DFT results

Within r²SCAN+rVV10, a surface W atom (bonded to 10 W, and to O of the adsorbate; 0.3 Å above the adsorbate-free surface's top heavy atom) beside intact adsorbed O2 on uncovered (110) face of tungsten (at a coverage of 0.88/nm²) (remark: at best metastable, as a reacted form is lower) is found to have a shortest bond length W-W of 2.77 Å, a longest bond length W-W of 3.26 Å and a bond length W-O (to the adsorbate) of 1.82 Å.